DFT results

Calculations on AgGaI4 (space group P21/c, No. 14) with r2SCAN+rVV10 yield a volume of 36.4 Å³/atom.

With HSE06 hybrid DFT, we obtain for matlockite (lead fluorochloride) a net magnetic moment of 0.00 μB/atom.

With r2SCAN+U, we obtain for Li2MnF4 (space group C2/m, No. 12) a density of 3.19 g/cm³ and an energy above competing phases of 33 meV/atom.

Calculations on YCu2BS4 (space group I-42m) with r2SCAN meta-GGA yield a volume of 16.4 Å³/atom.

With r2SCAN meta-GGA, we obtain for PbAlB2O5F (space group Pmn21, No. 31) a computed band gap of 3.47 eV.

Calculations on CsNaS (space group P4/nmm, No. 129) with r2SCAN meta-GGA yield a density of 3.41 g/cm³ and an energy above competing phases of -44 meV/atom.

With DFT (PBE), we obtain for Ta3Co5B2 (space group P4/mbm, No. 127) a formation energy of -0.40 eV/atom.

With r2SCAN meta-GGA, we obtain for La3SiBi2 (space group Cmcm) a density of 7.05 g/cm³, a cohesive energy of 4.54 eV/atom and a states at Fermi level of 0.40 per eV per atom.

With r2SCAN meta-GGA, we obtain for TlCu2S2 (space group I4/mmm, No. 139) a formation energy of -0.35 eV/atom.

With HSE06 hybrid DFT, we obtain for La3Ag3Sb4 (space group I-43d, No. 220) a computed band gap of 0.82 eV.

Calculations on La2MgVO6 (space group P21/c) with r2SCAN+U yield a volume of 12.1 Å³/atom.

Calculations on BaCuNbSe4 (space group I-4, No. 82) with r2SCAN+rVV10 yield a density of 5.45 g/cm³, an energy above competing phases of 14 meV/atom and a cohesive energy of 4.61 eV/atom.

With r2SCAN+D4, we obtain for germanium arsenide (GeAs) (space group C2, No. 5) a formation energy of 0.06 eV/atom.

With HSE06 hybrid DFT, we obtain for Th2(Te2O6)(SO4)2 (space group P21/c) a computed band gap of 5.52 eV.

Calculations on Tl4GeTe4 (space group P-421c, No. 114) with r2SCAN+rVV10 yield a formation energy of -0.23 eV/atom.

Calculations on SrPa2O6 (space group Immm, No. 71) with HSE06 hybrid DFT yield a computed band gap of 4.49 eV.